Calculated properties

## triclinic C₁₀H₁₂O₂ (space group P1̄)
r2SCAN+rVV10 results
average Bader volume of C: 10.4 Å³
average Bader volume of H: 5.8 Å³
average Bader volume of O: 15.3 Å³

## Sr8Zn2Ga (space group C2/m)
r²SCAN results
single-crystal elastic constant C46: 2.6 GPa

## trigonal LiTlCeBr₆ (space group P3̄1c)
r2SCAN+rVV10 results
6s orbital population per Tl atom (occupied states): 1.9
VBM-referenced center of mass of the occupied Tl 6s partial DOS: -3.37 eV
6p orbital population per Tl atom (occupied states): 0.8
5d orbital population per Ce atom (occupied states): 2.0
4f orbital population per Ce atom (occupied states): 1.0
VBM-referenced center of mass of the occupied Ce 4f partial DOS: -1.30 eV

## Ti2VC2 (space group Cmcm)
r²SCAN results
titanium 3d density of states at the Fermi energy per eV per titanium atom: 0.77
vanadium 3d density of states at the Fermi energy per eV per vanadium atom: 0.75
carbon 2p density of states at the Fermi energy per eV per carbon atom: 0.076

## Ba2SrTeO6 (space group Fm-3m)
r²SCAN results
average Bader volume of Ba: 24.3 Å³
average Bader volume of Sr: 14.8 Å³
average Bader volume of Te: 8.2 Å³
average Bader volume of O: 14.6 Å³

## tetragonal Rh₄Zn₃As (space group P4/mmm)
r²SCAN results
formation energy from the elements: -0.48 eV/atom

## Ba2Pd7 (space group R-3m)
r²SCAN results
absorption cross section per unit volume of a small sphere in water from 400 to 700 nm: 17 μm²/μm³
absorption cross section per unit volume of a small sphere in water from 700 to 1350 nm: 5.5 μm²/μm³

## BaGeMoO6 (space group P312)
r²SCAN results
volume per atom: 14.5 A^3/atom

## CuRuF7 (space group Imma)
r2SCAN+U results
net magnetization: 0.00 μB/atom

## CuMgMn4O8 (space group P1)
r2SCAN+U results
single-crystal elastic constant C44: 66.9 GPa
single-crystal elastic constant C55: 69.7 GPa
single-crystal elastic constant C66: 24.0 GPa
single-crystal elastic constant C14: -3.2 GPa
single-crystal elastic constant C15: 4.2 GPa
single-crystal elastic constant C16: -0.7 GPa

## rhombohedral YUCl₆ (space group R3̄)
r2SCAN+U results
splitting between the top valence band and the next same-spin band: 0.00 eV
energy separation between the spin-up and spin-down valence-band maxima: 2.96 eV

## orthorhombic Sc₂PtAuGa₄ (space group Amm2)
r²SCAN results
DOS at E_F with SOC: 0.24 per eV per atom

## C12H16N2O4 (space group P-1)
r2SCAN+rVV10 results
avg. Bader charge (C): 0.27 e
avg. Bader charge (H): 0.07 e
avg. Bader charge (O): -0.86 e
avg. Bader charge (N): -0.50 e

## tetragonal BaAg₂Sb₂ (space group P4/nmm)
r2SCAN+rVV10 results
hyperbolic bandwidth: 0.56 eV
mean ε2 over 800–2500 nm (interband only, no Drude term): 11

## C10H12Cl4MnN2 (space group P-1)
r2SCAN+rVV10 results
2p orbital population per N atom (occupied states): 2.8
VBM-referenced center of mass of the occupied N 2p partial DOS: -6.87 eV
1s orbital population per H atom (occupied states): 0.6
VBM-referenced center of mass of the occupied H 1s partial DOS: -6.56 eV
3d orbital population per Mn atom (occupied states): 5.3
VBM-referenced center of mass of the occupied Mn 3d partial DOS: -1.57 eV

## La2NiPdP2 (space group P-6m2)
r²SCAN results
free-carrier plasma frequency: 2.58 eV
rms Fermi velocity ⟨v_F²⟩^(1/2): 4.45 ×10⁵ m/s
ρ_0λ product: 34.7 ×10⁻¹⁶ Ω m²
minimum plasma frequency: 1.37 eV
plasma frequency along the direction where it is highest: 3.01 eV
resistivity–mean free path product along the best axis: 26.7 ×10⁻¹⁶ Ω m²

## tetragonal Ti₁₀CoSnSb₄ (space group I422)
r²SCAN results
nearest-neighbour Co–Sn distance: 2.62 Å
shortest Ti–Ti bond length: 2.62 Å
nearest-neighbour Ti–Co distance: 2.72 Å
nearest-neighbour Ti–Sb distance: 2.75 Å

## monoclinic Li₂SmTmSe₄ (space group P2/m)
r²SCAN results
formation energy from the elements: -1.95 eV/atom

## monoclinic MgCdS₂ (space group C2/m)
HSE results
calculated E_g^dir: 2.25 eV
calculated band gap including spin-orbit coupling: 1.98 eV

## rhombohedral BaIn₂Sb₂ (space group R3̄m), 121Sb Mössbauer parameters
r2SCAN+rVV10 results
Sb IS vs. InSb: 0.57 mm/s
eQV_zz(Sb): 6.02 mm/s
electric field gradient V_zz at Sb: -13.7 ×10²¹ V/m²
asymmetry parameter η of the Sb EFG tensor: 0.00

## monoclinic K₂CaCd₂O₄ (space group C2/m)
r²SCAN results
[101̄] hole mass: 2.8 m₀
hole eff. mass (b direction): 4.8 m₀
hole effective mass at 21° from the normal to the ab plane: 5.4 m₀

## orthorhombic CaGaP (space group Pnma)
r²SCAN results
450 nm reflectance: 42 %
550 nm reflectance: 43 %
633 nm reflectance: 37 %
650 nm reflectance: 37 %

## hexagonal NbNiP₂ (space group P6₃/mmc)
r²SCAN results
unscreened Drude plasma energy: 4.51 eV
lowest unscreened intraband plasma energy over electric-field directions: 3.57 eV
lowest bulk plasmon energy: 21.16 eV
solar absorptance α_s (opaque): 49 %
T_lum (film thickness 10 nm): 26 %
hyperbolic bandwidth: 0.00 eV

## SmMg2Cu9 (space group P63/mmc)
r²SCAN results
shear modulus G: 46.3 GPa
Young's modulus: 122 GPa
Poisson's ratio (μ): 0.32
mass density: 7.42 g cm⁻³
bulk modulus (K): 111 GPa
universal anisotropy: 0.03

## trigonal Y₃Pt₉GaB₂ (space group P3̄m1)
r²SCAN results
average Bader volume of Y: 14.3 Å³
average Bader volume of Pt: 21.2 Å³
average Bader volume of Ga: 12.0 Å³
average Bader volume of B: 5.5 Å³

## Mn2VGe (space group Fm-3m)
r²SCAN results
magnetic polarization J: 1.03 T
spin polarisation P(E_F): 46 %

## Cu2AuAl (space group Pmmn)
r²SCAN results
single-crystal elastic constant C44: 34.2 GPa
single-crystal elastic constant C55: 60.6 GPa
single-crystal elastic constant C66: 36.2 GPa

## monoclinic EuTh₄As₅ (space group C2/m)
r2SCAN+rVV10 results
volume per atom: 27.1 A^3/atom

## triclinic MgGe₄V₂O₁₂ (space group P1)
r2SCAN+U results
net magnetization: 0.00 μB/atom

## orthorhombic NiPd₁₄Cu (space group Amm2)
r²SCAN results
formation energy from the elements: 0.01 eV/atom

## tetragonal K₄CrS₄ (space group P4₂/nmc)
r2SCAN+rVV10 results
3p orbital population per K atom (occupied states): 6.0
VBM-referenced center of mass of the occupied K 3p partial DOS: -13.80 eV
3d orbital population per Cr atom (occupied states): 4.8
VBM-referenced center of mass of the occupied Cr 3d partial DOS: -2.67 eV
3p orbital population per S atom (occupied states): 5.0
VBM-referenced center of mass of the occupied S 3p partial DOS: -2.18 eV

## tetragonal CaY₄Rh₅ (space group P4/mmm)
r²SCAN results
average Bader volume of Ca: 13.1 Å³
average Bader volume of Y: 14.4 Å³
average Bader volume of Rh: 25.7 Å³